First-principles data

Crystal; Symmetry; Theory; Distance to the next valence band [eV]
rhenium dioxide trifluoride; P21/c; r2SCAN+rVV10; 0.00
Re6Ba16O37; C2/m; DFT (r2SCAN); 0.10
InK3C12O12F18; P-3; DFT (r2SCAN); 0.00
KCuPdS5; P21/m; DFT (r2SCAN); 0.00
SrB2S4; R-3; DFT (r2SCAN); 0.00
AgGeNbO5; C2/c; DFT (r2SCAN); 0.06
Tl6SBr4; P4/mnc; r2SCAN+rVV10; 0.45
AlBr3·6H2O; R-3c; r2SCAN+rVV10; 0.10